Calculated properties

Compound & Case & Theory & Remark & Calculated VBM–CBM gap [eV] \\
\hline
rutile-phase TiO$_2$ with 1 substitutional Hf on the Ti sublattice per 8-formula-unit supercell & (001)-oriented film under +2% biaxial strain, space group C2 & HSE06 on r2SCAN+rVV10 geometries & not checked against measurements & 3.62 \\